compound & case & functional & remark & result \\
\hline
a-HfO$_{2}$ slab with 6.7 surface OH per nm² & (cyclopentadienyl)tris(dimethylamido)hafnium adsorbed on a full inhibitor layer of 1-hexyne (bound by BuCCH + OH* → C6H9* + H2O; 5.0 per nm²), slab cell with a surface area of 1.19 nm² & transition-state theory on HSE06-D3(BJ)//r2SCAN+rVV10 & not checked against measurements; one patch of a glass that a learned potential made; with estimated vibrations & Arrhenius activation energy for molecular desorption (250 °C) 0.71 eV; log10 k$_{des}$ (k$_{des}$ in s⁻¹) for desorption of the intact molecule at 150 °C 10.6; log10 k$_{des}$ (k$_{des}$ in s⁻¹) for desorption of the intact molecule at 250 °C 12.3 \\
bare TiN(100) slab & Mo(CO)6 adsorbed on a full inhibitor layer of 1-hexyne (bound by BuCCH → C6H9* + ½ H2; 5.6 per nm²), less one molecule per cell,, slab cell with a surface area of 1.78 nm² & transition-state theory on rev-vdW-DF2//r2SCAN+rVV10 & not checked against measurements; with estimated vibrations & Arrhenius activation energy for molecular desorption (250 °C) 0.39 eV; log10 k$_{des}$ (k$_{des}$ in s⁻¹) for desorption of the intact molecule at 150 °C 11.7; log10 k$_{des}$ (k$_{des}$ in s⁻¹) for desorption of the intact molecule at 250 °C 12.6 \\
amorphous SiO$_{2}$ dried to 1.4 free OH per nm², with strained Si atoms exposed & tricarbonyl(trimethylenemethane)ruthenium adsorbed on a full inhibitor layer of (dimethylamino)trimethylsilane (bound by SiMe3(NMe2) → SiC3H9* + C2H6N*; 0.7 per nm²), slab cell with a surface area of 1.45 nm² & transition-state theory on ωB97M-V//r2SCAN+rVV10 & not checked against measurements; one patch of a glass that a learned potential made; the slab has a lower form; with estimated vibrations & Arrhenius activation energy for molecular desorption (250 °C) 0.69 eV; log10 k$_{des}$ (k$_{des}$ in s⁻¹) for desorption of the intact molecule at 150 °C 9.3; log10 k$_{des}$ (k$_{des}$ in s⁻¹) for desorption of the intact molecule at 250 °C 10.9; log10 k$_{des}$ (k$_{des}$ in s⁻¹) for desorption of the intact molecule at 350 °C 12.0 \\
bare Ru(0001) & tricarbonyl(trimethylenemethane)ruthenium adsorbed on a full inhibitor layer of diethyl sulfide (bound by Et2S → C2H5S* + C2H5*; 2.5 per nm²), 1.57 nm² cell & transition-state theory on r2SCAN+rVV10 & not checked against measurements; with estimated vibrations & Arrhenius activation energy for molecular desorption (250 °C) 0.57 eV; log10(ν$_{des}$ / s⁻¹) for desorption of the intact molecule at 250 °C 17.6; log10 k$_{des}$ (k$_{des}$ in s⁻¹) for desorption of the intact molecule at 150 °C 10.8; log10 k$_{des}$ (k$_{des}$ in s⁻¹) for desorption of the intact molecule at 250 °C 12.1; log10 k$_{des}$ (k$_{des}$ in s⁻¹) for desorption of the intact molecule at 350 °C 13.0 \\